Calculated properties

1. Ni3CdInS2 [R-3m], pair: Cd In: PET-OMATPES, in a cluster expansion on structures that the potential relaxed and DFT didn't order–disorder temperature TOD from a cluster expansion (CE) of ML-potential energies 460 K, complete disordering temperature (MLIP-based cluster expansion) 2960 K, antisite concentration at 1000 K from a cluster expansion fitted to a machine-learned potential 35.1 %, chemical ordering energy from a cluster expansion fitted to a machine-learning potential 8 meV atom⁻¹
2. ZrSCl [Pmmn, #59], pair: Cl S: PET-MAD, in a cluster expansion on structures that the potential relaxed and DFT didn't (remark: or higher) order–disorder temperature TOD from a cluster expansion (CE) of ML-potential energies 4000 K, complete disordering temperature (MLIP-based cluster expansion) 4000 K